Within MACE-MPA-0 (machine-learned potential), cubic perovskite rubidium manganese fluoride (remark: not the ground state) is found to have a compression modulus of 54 GPa. In experiments on RbMnF3 (Pm-3m), the bulk modulus is 68 GPa (cubic perovskite, adiabatic).